DFT results

According to TASK, oxygen interstitial close to the amorphous HfO<sub>2</sub>/amorphous InGa<sub>3</sub>Zn<sub>2</sub>O<sub>8</sub> interface (0.3 Å inward from interface 1 in amorphous InGa<sub>3</sub>Zn<sub>2</sub>O<sub>8</sub>, bonded to 1 O + 2 Zn at q = +1 and to 2 Hf + 2 Zn at q = -2) (remark: one site in one model; a metastable level in HSE06; includes a wider rearrangement of the stack; the same calculation in HSE06 missed its lab check) has a (0/-1) charge transition level above the VBM of amorphous InGa<sub>3</sub>Zn<sub>2</sub>O<sub>8</sub> of 1.67 eV.